First-principles data

We ran HSE06 on Ti_i⁰ in Lu2O5Ti (space group P2_1/m) (32-atom host supercell) and found that its calculated largest E_g near the Fermi energy is 2.331 eV and its calculated occupied-unoccupied gap is 0.000 eV.

We ran PBEsol on Sb_Bi in BiCaCu (space group P4/nmm) (site fraction 1/8) and found that its electronic density of states near the Fermi level (within about 0.4 eV) is 0.166 states/eV per atom.

When Na3TaS4 (sodium tetrathiotantalate) (space group I-42m) is calculated with SevenNet-0 (machine-learned potential), the lowest optical phonon frequency at Γ (imaginary shown as negative) is 35.69 cm^-1.

When TiV2Mn (space group Immm) is calculated with PBEsol (remark: without LO-TO splitting), the highest phonon wavenumber at q = 0 (without LO–TO splitting) is 307 cm^-1.

We ran HSE06 on Nb substituting for Re in SrReO3 (space group C2/m) (1 in 6) and found that its substitution energy is -2.41 eV.

We ran HSE06 on AlIn3Sb4 (11-20) (space group P3m1) (thickness t = 9.1 Å) and found that its electron affinity (EA) is 3.61 eV.

We ran r2SCAN on P_Sn⁰ (3-fold site) in P4Sn3 (space group R-3m) (28-atom host supercell) and found that its electronic density of states near the Fermi level (within about 0.4 eV) is 0.243 states/eV per atom.

When Br2Cl4PtTl2 (101) (space group I4/mmm) (thickness t = 17.1 Å) is calculated with PBEsol, the electron affinity (EA) is 5.26 eV.

When marcasite iron disulfide (100) (thickness t = 11.0 Å) is calculated with HSE06 (remark: doubtful), the work function is 4.82 eV.

When a film, in (100) orientation, of Fr2I4Sn (approximately 9 Å thick, indexed in the ordered unit cell, with Cl on the outermost I sites) is calculated with HISS, the IP is 5.01 eV.

When v_Ge⁰ in GeSbV6 (space group Pm-3) (32-atom supercell, referenced to the pure elements) is calculated with r2SCAN, the defect formation enthalpy ΔH_f is 5.68 eV.

We ran r²SCAN+D3(BJ) on V_Ga⁰ in B2GaTa5 (space group Fmmm) (32-atom supercell, referenced to the pure elements) and found that its defect formation enthalpy ΔH_f is 4.45 eV.